DFT results

With HISS, we obtain for interstitial hydrogen near the interface between amorphous Al2O3 and the underlying amorphous Si3N4 (2.4 Å into the amorphous Si3N4 from interface 2, bonded to 1 N at charge +1, bonded to 1 Si at charge -1) (remark: one site in one model; not converged with the cell's size; its depth differs with its charge; the same calculation in HSE06 missed its lab check) an effective correlation energy U_eff at charge state 0 of -3.96 eV.
Calculations on N_Ga in GaN (charge -2, spin 1, about C1 symmetry, nucleus: Ga with 4 N at 1.91 to 1.94 Å, 2.72 Å from the atom with the most spin) with HSE (remark: the state is in doubt; the ground state is unsure; the isotropic part lacks core polarization) yield a ⁶⁹Ga principal hyperfine coupling constant (smallest in magnitude) of 124 MHz, a middle principal value of A(⁶⁹Ga) by magnitude of 127 MHz and a ⁶⁹Ga A-tensor eigenvalue of largest magnitude of 158 MHz.
With rev-vdW-DF2, we obtain for the reaction CH3OH* → CH3* + OH* on Mo(321) precovered with 1.2 C6H6 per nm² (1.67 nm² cell) (remark: not checked against measurements) an energy of reaction with all species adsorbed separately of -2.24 eV.
With ωB97M-V/SMD//B3LYP-D4, we obtain for the aqueous cleavage of the Sn-O bond of Sn(OH)3-OSn(OH)3 (a cluster model of SnO2) by H3PO4 (3 further explicit waters, etchant at 1 mol/L, a path on which the metal first binds the new group) (remark: this method missed its lab check; includes the metal's uptake of water; the metal may hold too few waters; forms with a further bridge, which can be much lower, were left out) an electronic energy ΔE of the prereaction complex referenced to the free reactants of -171.4 kJ/mol, an electronic energy of the intermediate (bond intact, new non-water ligand on the metal) relative to separated reactants of -216.7 kJ/mol, an electronic energy of TS2 (Sn-O bond cleavage) relative to the separated reactants of -158.3 kJ/mol and a product complex (PC) electronic energy relative to infinitely separated reactants of -183.8 kJ/mol.